* magnesium zirconate (No. 140): rVV10 calculated min. direct gap 1.843 eV
* Zn4SSe2Te (No. 156): GGA-PBE calculated min. direct gap 0.452 eV
* Co-Al compound CoAl3 (No. 221), uniaxial [111] strain of +3%: MEAM (force field) (remark: without LO-TO splitting) top zone-centre optical mode 406 cm-1
* cobalt palladium nickel germanide Co2Pd3Ni3Ge8 (No. 6): SevenNet-0 (machine-learned potential) cell volume per atom 14.6 Å^3/atom
* In3Ga2P5 (I-4m2), +1.2% uniaxial strain along [100]: PET-MAD-S 1.6 (machine-learned potential) cell volume per atom 23.6 Å^3/atom
* FeNbO2Se2 (P2/m), spins ferromagnetic: r²SCAN DOS near EF (about ±0.4 eV) 0.333 states/eV per atom, spin polarization ratio near the Fermi energy -27.06 %, maximum site-projected spin moment 3.712 μ_B
* rhenium gold chloride ReAu2Cl6 (No. 148): HSE06@PBE (remark: not the ground state) maximum site-projected spin moment 2.097 μ_B
* iron (No. 225): GGA-PBE (remark: doubtful) bulk modulus B0 287 GPa; vs experiment: Fe (Im-3m): bulk modulus = 160 GPa (approximate)